* Mg₇In₂ (P3̄1m): r²SCAN-L DOS within ~0.4 eV of EF 0.399 states/eV per atom
* ordered MoAs₀.₇₅P₀.₂₅ (Pm): PBEsol DOS within ~0.4 eV of EF 0.631 states/eV per atom
* L12 Ni₃Ge (Pm3̄m), substitutional Sb on the Ni site, x_Sb = 4.17%: HISS DOS within ~0.4 eV of EF 0.346 states/eV per atom
* MgRh₂ZnGa₂ (P3̄m1), neutral Zn-on-Mg antisite defect, 36-atom host supercell: r²SCAN DOS within ~0.4 eV of EF 0.390 states/eV per atom
* Ta₃Ir₅ (Cmmm), neutral Ir vacancy (site 3 of 3), 32-atom host supercell: SG4 DOS within ~0.4 eV of EF 0.674 states/eV per atom
* ordered Ta₀.₇₅Nb₀.₂₅P (Imm2), neutral P vacancy (next to 2 Nb and 4 Ta), 32-atom host supercell: HSE06 DOS within ~0.4 eV of EF 0.221 states/eV per atom
* Ti3Pt5 (P4/mmm), neutral Pt vacancy (next to 5 Pt and 5 Ti), 32-atom cell: rSCAN DOS within ~0.4 eV of EF 0.591 states/eV per atom
* TiRh₃ (Pm3̄m), substitutional Y on the Ti site, x_Y = 12.5%: HSE12s DOS within ~0.4 eV of EF 0.591 states/eV per atom
* Rh₃Ni₄ (I4/mmm): PBEsol DOS within ~0.4 eV of EF 1.628 states/eV per atom, spin polarization around the Fermi energy -21.98 %, largest atomic spin magnetic moment 0.675 Bohr magnetons
* diamond-cubic Ge (Fd3̄m), Zn at a substitutional site, site fraction 1/54: vdW-DF2 DOS within ~0.4 eV of EF 0.109 states/eV per atom
* CaCuO₂ (P4/mmm), substitutional Ta on the Ca site, site fraction 1/8: SCAN+rVV10 DOS within ~0.4 eV of EF 0.192 states/eV per atom
* CrNbCN (P4/mmm), substitutional O on the N site, site fraction 1/8: r²SCAN DOS within ~0.4 eV of EF 0.348 states/eV per atom, net μ_spin per cell 0.000 Bohr magnetons, largest atomic spin magnetic moment 2.729 Bohr magnetons
* V₃Mo₃Sb₂ (R32), substitutional W on the Mo site, site fraction 1/12: LDA DOS within ~0.4 eV of EF 0.643 states/eV per atom
* L12-ordered Fe₃Pt, substitutional Ti on the Pt site, site fraction 1/8: PBEsol (remark: doubtful) DOS within ~0.4 eV of EF 1.264 states/eV per atom, spin polarization around the Fermi energy -24.96 %, net μ_spin per cell 60.77 Bohr magnetons, largest atomic spin magnetic moment 2.524 Bohr magnetons
* Cu₆Se₃SCl₄ (R3): r²SCAN DOS within ~0.4 eV of EF 0.838 states/eV per atom, mixing energy relative to Cu₃Se₂Cl₂ and Cu₃S₂Cl₂ in the I213 structure -0.443 meV atom⁻¹
* Zr6RuTe2 (P31m): rev-vdW-DF2 DOS within ~0.4 eV of EF 0.824 states/eV per atom
* Ba₃Ti₂O₆ (I4/mmm), neutral Ba vacancy (9-fold site), 44-atom host supercell: rev-vdW-DF2 DOS within ~0.4 eV of EF 0.364 states/eV per atom
* C15 ZrCr₂ (Fd3̄m), substitutional Mo on the Zr site, site fraction 1/8: r²SCAN (remark: doubtful: the average over energy may be far from the value at the Fermi level itself, and can even change the other way) DOS within ~0.4 eV of EF 0.708 states/eV per atom
* SrMgPdAg (R3m), substitutional Pt on the Pd site, site fraction 1/8: PBEsol DOS within ~0.4 eV of EF 0.382 states/eV per atom
* Ta₂CN (Cmc2₁), neutral Ta vacancy, 32-atom host supercell: r²SCAN-L DOS within ~0.4 eV of EF 0.450 states/eV per atom
* Pd₂AgSe₄ (Fd3̄m): HSE06 DOS within ~0.4 eV of EF 0.430 states/eV per atom
* A15 Ta₃Au, substitutional vanadium on the Ta site, site fraction 1/24: r²SCAN+rVV10 DOS within ~0.4 eV of EF 1.016 states/eV per atom, spin polarization around the Fermi energy 5.01 %, net μ_spin per cell 4.712 Bohr magnetons, largest atomic spin magnetic moment 1.418 Bohr magnetons
* V₃WB₈ (P6/mmm): r²SCAN DOS within ~0.4 eV of EF 0.400 states/eV per atom, mixing energy relative to VB₂ and WB₂ in the P6/mmm structure -13.01 meV atom⁻¹
* MoNiGe (Pnma): OFR2 DOS within ~0.4 eV of EF 0.705 states/eV per atom